Calculated properties

With r2SCAN, we obtain for Hf<sub>4</sub>Fe<sub>5</sub>Al in P4/mmm, No. 123 an interband ε<sub>2</sub> at 0.5 eV of 44, an interband ε<sub>2</sub> at 0.75 eV of 36, an interband ε<sub>2</sub> at 1 eV of 34, an interband ε<sub>2</sub> at 1.25 eV of 30, an interband ε<sub>2</sub> at 1.5 eV of 25 and an interband ε<sub>2</sub> at 2 eV of 20.